r²SCAN+rVV10 gives LiSrP in P6_3/mmc, hexagonal (remark: with a line 96% as strong at 170 cm⁻¹) a frequency of the strongest infrared line of 134 cm⁻¹.
DFT-r2SCAN gives NaBa2IO6 in Fm-3m, cubic (remark: with a line 90% as strong at 411 cm⁻¹) a frequency of the strongest infrared line of 674 cm⁻¹.
r²SCAN+rVV10 predicts that LiSGaF (LiSrGaF6) in P-31c (remark: with a line 89% as strong at 497 cm⁻¹) has a frequency of the strongest infrared line of 410 cm⁻¹.